Computed values

GGA-PBE run on Y₄Pd₄InBi (space group P4/m), same cell size and shape as Y₄Pd₄AlBi finished: D(E) averaged from about 0.2 eV below to about 0.2 eV above E_F = 0.592 states/eV per atom